Computed values

## Ca3Tl2Cd (P-3m1)
optB88-vdW results
density of states within about 0.4 eV of the Fermi level: 0.555 states/eV per atom
shear modulus (Hill average): 18.82 GPa
Young's modulus (Hill average): 47.52 GPa
highest zone-centre vibration of the computed cell: 157.4 cm⁻¹
energy of mixing from CaTl and CaCd in the Pm-3m structure: -5.345 meV/atom
Poisson's ratio (Hill average): 0.263

## NbW (P4/nmm), 2 + 2 superlattice
PBEsol results
density of states within about 0.4 eV of the Fermi level: 0.616 states/eV per atom
Drude plasma energy (mean over directions): 7.815 eV
Drude plasma energy (in the basal plane): 7.956 eV
Drude plasma energy (along c): 7.524 eV
resistivity times mean free path, ρλ (mean over directions): 7.138 10⁻¹⁶ Ω m²
resistivity times mean free path, ρλ (in the basal plane): 6.795 10⁻¹⁶ Ω m²

## AlCu (P4/mmm)
PBE results
density of states within about 0.4 eV of the Fermi level: 0.309 states/eV per atom

## B1 tantalum carbide
PW91 results
remark: doubtful
density of states within about 0.4 eV of the Fermi level: 0.303 states/eV per atom

## Hf3AlB8 (P6/mmm)
PBEsol results
density of states within about 0.4 eV of the Fermi level: 0.140 states/eV per atom
shear modulus (Hill average): 213.0 GPa
Young's modulus (Hill average): 497.3 GPa
elastic constant C11: 575.0 GPa
elastic constant C12: 105.2 GPa
elastic constant C13: 116.7 GPa

## ordered Hf0.75Zr0.25N (Pm-3m)
WC results
density of states within about 0.4 eV of the Fermi level: 0.310 states/eV per atom

## tantalum (Im-3m)
MS2 results
density of states within about 0.4 eV of the Fermi level: 1.274 states/eV per atom

## Cu3Ir (Pm-3m)
PBEsol results
density of states within about 0.4 eV of the Fermi level: 0.746 states/eV per atom
shear modulus (Hill average): 66.18 GPa
Young's modulus (Hill average): 180.2 GPa
highest zone-centre vibration of the computed cell: 249.9 cm⁻¹
energy of mixing from Ir and Cu in the Fm-3m structure: 128.0 meV/atom
Poisson's ratio (Hill average): 0.361

## OsSi (Pm-3m)
PBE results
density of states within about 0.4 eV of the Fermi level: 0.167 states/eV per atom

## Hf3Be (P63/mmc)
PBEsol results
density of states within about 0.4 eV of the Fermi level: 0.878 states/eV per atom
shear modulus (Hill average): 43.25 GPa
Young's modulus (Hill average): 114.7 GPa
elastic constant C11: 163.4 GPa
elastic constant C12: 86.29 GPa
elastic constant C13: 85.60 GPa

## CdAg (Pm-3m)
PBEsol results
density of states within about 0.4 eV of the Fermi level: 0.246 states/eV per atom
highest zone-centre vibration of the computed cell: 160.2 cm⁻¹

## rock-salt yttrium monosulfide (Fm-3m)
LDA results
density of states within about 0.4 eV of the Fermi level: 0.404 states/eV per atom

## In4Sb3N (P-43m)
PBEsol results
remark: doubtful
density of states within about 0.4 eV of the Fermi level: 0.349 states/eV per atom

## AlB2-type TaB2 (P6/mmm)
rev-vdW-DF2 results
density of states within about 0.4 eV of the Fermi level: 0.325 states/eV per atom

## L12 PdAu3
PBEsol results
remark: doubtful
density of states within about 0.4 eV of the Fermi level: 0.350 states/eV per atom

## Ta2VB6 (R-3m)
PBE results
density of states within about 0.4 eV of the Fermi level: 0.409 states/eV per atom
shear modulus (Hill average): 207.5 GPa
Young's modulus (Hill average): 504.3 GPa
highest zone-centre vibration of the computed cell: 858.1 cm⁻¹
energy of mixing from TaB2 and VB2 in the P6/mmm structure: 10.11 meV/atom
Poisson's ratio (Hill average): 0.215

## LiAg (P4/mmm), 3/3 superlattice
PBE results
remark: doubtful
density of states within about 0.4 eV of the Fermi level: 0.304 states/eV per atom

## HfAl3B8 (P6/mmm)
optB88-vdW results
density of states within about 0.4 eV of the Fermi level: 0.153 states/eV per atom

## LaPd2Pb (P4/mmm)
PBEsol results
density of states within about 0.4 eV of the Fermi level: 0.536 states/eV per atom
shear modulus (Hill average): 20.11 GPa
Young's modulus (Hill average): 56.32 GPa
highest zone-centre vibration of the computed cell: 126.8 cm⁻¹
Poisson's ratio (Hill average): 0.400
longitudinal speed of sound in a polycrystal: 3.343 km/s

## TaTiC2 (P4/mmm)
PBE results
remark: doubtful
density of states within about 0.4 eV of the Fermi level: 0.305 states/eV per atom
energy of mixing from TaC and TiC in the Fm-3m structure: -58.54 meV/atom

## Ru2TiAl (P4/mmm)
r²SCAN results
density of states within about 0.4 eV of the Fermi level: 0.550 states/eV per atom
energy of mixing from RuAl and RuTi in the Pm-3m structure: -50.21 meV/atom

## alpha-molybdenum diboride (P6/mmm)
PBEsol results
density of states within about 0.4 eV of the Fermi level: 0.474 states/eV per atom
shear modulus (Hill average): 166.2 GPa
Young's modulus (Hill average): 425.3 GPa
elastic constant C11: 606.8 GPa
elastic constant C12: 146.9 GPa
elastic constant C13: 246.3 GPa
experiment: MoB2 (phase not stated): Young's modulus = 569 GPa

## CoRh2Al3 (P-3m1)
PBEsol results
remark: doubtful
density of states within about 0.4 eV of the Fermi level: 0.340 states/eV per atom

## nickel antimony sulfide (P213)
LDA results
density of states within about 0.4 eV of the Fermi level: 0.439 states/eV per atom

## SrHg (Pm-3m)
r²SCAN results
density of states within about 0.4 eV of the Fermi level: 0.636 states/eV per atom

## Mg4AgAu3Sb4 (P-43m)
PBEsol results
density of states within about 0.4 eV of the Fermi level: 0.161 states/eV per atom
shear modulus (Hill average): 24.60 GPa
Young's modulus (Hill average): 66.61 GPa
highest zone-centre vibration of the computed cell: 219.9 cm⁻¹
energy of mixing from MgAgSb and MgAuSb in the F-43m structure: 1.161 meV/atom
Poisson's ratio (Hill average): 0.354

## B2 OsAl
vdW-DF-C09 results
density of states within about 0.4 eV of the Fermi level: 0.679 states/eV per atom

## Be2ZnCu3 (P-3m1)
LDA results
density of states within about 0.4 eV of the Fermi level: 0.229 states/eV per atom
energy of mixing from BeCu and ZnCu in the Pm-3m structure: 47.37 meV/atom

## Ag3Ir (Pm-3m)
WC results
density of states within about 0.4 eV of the Fermi level: 0.744 states/eV per atom

## PdRh (P4/mmm)
PBEsol results
density of states within about 0.4 eV of the Fermi level: 1.667 states/eV per atom
shear modulus (Hill average): 103.5 GPa
Young's modulus (Hill average): 272.9 GPa
highest zone-centre vibration of the computed cell: 238.8 cm⁻¹
energy of mixing from Pd and Rh in the Fm-3m structure: 108.8 meV/atom
Poisson's ratio (Hill average): 0.318

## L12 Pd3Pt (Pm-3m)
PBEsol results
remark: doubtful
density of states within about 0.4 eV of the Fermi level: 1.548 states/eV per atom

## Mg4Ni3AgSb4 (P-43m)
PBEsol results
remark: doubtful
density of states within about 0.4 eV of the Fermi level: 0.360 states/eV per atom